With BEEF-vdW on rev-vdW-DF2 geometries, we obtain for an ordered monolayer of the phosphonic acid C7H9O3P (R-PO(OH)2 → RPO3H* + H*, R = benzyl, H* on a surface anion) on Al2O3(0001) (α phase, clean surface) (areal density 2.56 nm⁻², 1-molecule supercell) (remark: not checked against measurements; protons moved, so the layer isn't quite the equation's product; includes a rearrangement of the surface) a reaction energy per molecule (from the uncoated surface and the gas, negative if favourable) of -4.30 eV.
With rev-vdW-DF2, we obtain for an ordered monolayer of the carboxylic acid C8H8O2 (R-COOH → RCOO* + ½ H2, R = benzyl) on unmodified tantalum (110) (areal density 3.72 nm⁻², 2-molecule supercell) (remark: not checked against measurements; a carboxylate has bent over, and binds through its carbon too) a reaction energy per molecule (from the uncoated surface and the gas, negative if favourable) of -3.87 eV and a reaction energy per area (from the uncoated surface and the gas, negative if favourable) of -14.4 eV/nm².
With BEEF-vdW on rev-vdW-DF2 geometries, we obtain for an ordered monolayer of the carboxylic acid C12H22O2 (R-COOH → RCOO* + ½ H2, R = undec-10-enyl) on pristine TiN(100) (areal density 4.48 nm⁻², 2-molecule supercell) (remark: not checked against measurements) a reaction energy per molecule (from the uncoated surface and the gas, negative if favourable) of -2.80 eV and a work function of the uncoated surface of 3.14 eV.
Calculations on an ordered monolayer of the aminosilane C10H16F9NSi (O-H* + R-SiMe2(NMe2) → O-SiMe2R* + HNMe2, R = 1H,1H,2H,2H-perfluorohexyl) on β-Si3N4(0001) with 6.0 OH and 6.0 NH per nm² (2 molecules per nm², 1 per cell) with r²SCAN+rVV10 on rev-vdW-DF2 geometries (remark: not checked against measurements; the uncoated surface has a lower, rebuilt form) yield a reaction energy per molecule (from the uncoated surface and the gas, negative if favourable) of -1.23 eV.
Calculations on an ordered monolayer of the phosphonic acid C6H2F5O3P (R-PO(OH)2 → RPO3H* + ½ H2, R = pentafluorophenyl) on unmodified copper (100) (areal density 3.16 nm⁻², 2-molecule supercell) with r²SCAN+rVV10 on rev-vdW-DF2 geometries (remark: not checked against measurements) yield a reaction energy per molecule (from the uncoated surface and the gas, negative if favourable) of -2.35 eV and a work function of the uncoated surface of 4.65 eV.
Calculations on an ordered monolayer of the alcohol C8H18O (R-OH → RO* + ½ H2, R = octyl) on bare Ir(111) (4.49 molecules per nm², 2 per cell) with rev-vdW-DF2 (remark: not checked against measurements; a thicker slab probably binds a little more strongly) yield a reaction energy per molecule (from the uncoated surface and the gas, negative if favourable) of -0.57 eV and a reaction energy per area (from the uncoated surface and the gas, negative if favourable) of -2.6 eV/nm².
Calculations on an ordered monolayer of the phosphonic acid C6H7O3P (R-PO(OH)2 → RPO3H* + ½ H2, R = phenyl) on unmodified rhodium (111) (areal density 4.02 nm⁻², 2-molecule supercell) with BEEF-vdW on rev-vdW-DF2 geometries (remark: not checked against measurements) yield a reaction energy per molecule (from the uncoated surface and the gas, negative if favourable) of -1.33 eV and a work function of the uncoated surface of 5.36 eV.
With BEEF-vdW on rev-vdW-DF2 geometries, we obtain for an ordered monolayer of the phosphonic acid C18H39O3P (R-PO(OH)2 → RPO3H* + ½ H2, R = octadecyl) on unmodified titanium (0001) (areal density 4.49 nm⁻², 1-molecule supercell) (remark: not checked against measurements; r2SCAN+rVV10's magnetism here may be an artefact; without spin, though the layer may be magnetic) a reaction energy per molecule (from the uncoated surface and the gas, negative if favourable) of -4.39 eV.
Calculations on an ordered monolayer of the thiol C12H26S (R-SH → RS* + ½ H2, R = dodecyl) on unmodified nickel (111) (areal density 4.81 nm⁻², 1-molecule supercell) with rev-vdW-DF2 (remark: not checked against measurements) yield a reaction energy per molecule (from the uncoated surface and the gas, negative if favourable) of -2.59 eV, a reaction energy per area (from the uncoated surface and the gas, negative if favourable) of -12.4 eV/nm² and a work function of the uncoated surface of 5.38 eV.
Calculations on an ordered monolayer of the phosphonic acid C18H39O3P (R-PO(OH)2 → RPO3H* + H*, R = octadecyl, H* on a surface anion) on adsorbate-free rutile-type GeO2(110) (areal density 3.74 nm⁻², 2-molecule supercell) with optB88-vdW on rev-vdW-DF2 geometries (remark: not checked against measurements; sensitive to the slab's thickness; protons moved, so the layer isn't quite the equation's product) yield a reaction energy per molecule (from the uncoated surface and the gas, negative if favourable) of -4.77 eV.
With rev-vdW-DF2, we obtain for an ordered monolayer of the thiol C6H5F9S (R-SH → RS* + H*, R = 1H,1H,2H,2H-perfluorohexyl, H* on a surface anion) on adsorbate-free rutile-type SnO2(110) (areal density 3.11 nm⁻², 2-molecule supercell) (remark: not checked against measurements; sensitive to the slab's thickness) a reaction energy per molecule (from the uncoated surface and the gas, negative if favourable) of -2.19 eV and a reaction energy per area (from the uncoated surface and the gas, negative if favourable) of -6.8 eV/nm².
With optB88-vdW on rev-vdW-DF2 geometries, we obtain for an ordered monolayer of the phosphonic acid C11H25O4P (R-PO(OH)2 → RPO3H* + H*, R = 11-hydroxyundecyl, H* on a surface anion) on pristine AlN(10-10) (areal density 2.59 nm⁻², 2-molecule supercell) (remark: not checked against measurements; protons moved, so the layer isn't quite the equation's product) a reaction energy per molecule (from the uncoated surface and the gas, negative if favourable) of -7.88 eV.
Calculations on an ordered monolayer of the phosphonic acid C7H9O3P (R-PO(OH)2 → RPO3H* + ½ H2, R = benzyl) on bare NiAl(110) (4.33 molecules per nm², 2 per cell) with rev-vdW-DF2 (remark: not checked against measurements) yield a reaction energy per molecule (from the uncoated surface and the gas, negative if favourable) of -2.64 eV, a reaction energy per area (from the uncoated surface and the gas, negative if favourable) of -11.4 eV/nm² and a work function of the uncoated surface of 4.90 eV.
Calculations on an ordered monolayer of the phosphonic acid C10H6F17O3P (R-PO(OH)2 → RPO3H* + H*, R = 1H,1H,2H,2H-perfluorodecyl, H* on a surface anion) on pristine GaN(10-10) (areal density 3.04 nm⁻², 1-molecule supercell) with rev-vdW-DF2 (remark: not checked against measurements; protons moved, so the layer isn't quite the equation's product) yield a reaction energy per molecule (from the uncoated surface and the gas, negative if favourable) of -5.83 eV and a reaction energy per area (from the uncoated surface and the gas, negative if favourable) of -17.7 eV/nm².
With BEEF-vdW on rev-vdW-DF2 geometries, we obtain for an ordered monolayer of the carboxylic acid C12H22O2 (R-COOH → RCOO* + H*, R = undec-10-enyl, H* on a surface anion) on bare anatase TiO2(101) (2.58 molecules per nm², 1 per cell) (remark: not checked against measurements) a reaction energy per molecule (from the uncoated surface and the gas, negative if favourable) of -1.52 eV.
Calculations on an ordered monolayer of the thiol C8H18S (R-SH → RS* + ½ H2, R = octyl) on bare Nb(110) (5.21 molecules per nm², 2 per cell) with r²SCAN+rVV10 on rev-vdW-DF2 geometries (remark: not checked against measurements) yield a reaction energy per molecule (from the uncoated surface and the gas, negative if favourable) of -3.38 eV and a work function of the uncoated surface of 4.68 eV.